Formula  Space group  Case  Theory  Remark  Mean electron effective mass [m_e]
Zr₃SrBa₂O₉  P3m1  -  r2SCAN meta-GGA  -  0.51
MgIn2Se2S2  P1  -  r2SCAN meta-GGA  -  0.23
ordered LiMg₀.₅Zn₀.₅Sb  P4̄m2  -  mBJ  doubtful  0.21
ZnSiN2  R-3m  +2.4% uniaxial strain along [0001], other dimensions held  PBEsol+D3(BJ)  -  0.45
TaLi₃Se₄  P4̄3m  -  DFT-LDA  -  1.06
ordered In₀.₆Al₀.₄P₀.₂As₀.₈  R3m  -  DFT-LDA  -  0.04
BeHgZnTe3  Imm2  -  DFT (PBEsol)  -  0.08
NaLi2P  R3m  -  DFT (PBEsol)  -  0.17
ordered Mg₀.₄Zn₀.₄Cd₀.₂S  Cm  -  DFT (PBEsol)  -  0.20
InBNAs  Amm2  -  rev-vdW-DF2  -  0.19
SnInScSrO₆  R3  -  r2SCAN meta-GGA  -  0.35
Ga₂Sc₂InYN₆  Cm  -  r2SCAN meta-GGA  -  0.56
Al₇P₃AsSb₃  R3m  -  DFT (PBEsol)  doubtful: the gap is so narrow that the bands may be inverted  0.37
Al₄In₂P₃As₃  P3m1  -  DFT-LDA  -  0.36
Cs4Li4PoTe3  I4mm  -  r2SCAN+rVV10  doubtful  0.71
SbNS  P2₁/c  -  rVV10  -  0.63
Nb₃AgO₈  C2/c  -  DFT (PBEsol)  -  1.57
CrSr₂O₂Cl₂  I4/mmm  -  DFT (PBEsol)  not the ground state; doubtful  0.68
Ti₂PbSrO₆  Pmm2  -  mBJ  doubtful  0.95
Ge₂BiSbSe₆  R3  -  r2SCAN+rVV10  -  0.13
CdPb₄S₄Se  R3m  -  DFT-LDA  doubtful: the gap is so narrow that the bands may be inverted  0.12
ordered Pb₂Cd₀.₅Hg₀.₅S₂Se  P1  -  MS1  -  0.27
Ta₂CaO₆  P4/mmm  -  DFT (PBEsol)  doubtful  0.40
HfSn₂S₂Se₄  P3m1  -  HSE06+D3(BJ)  -  0.43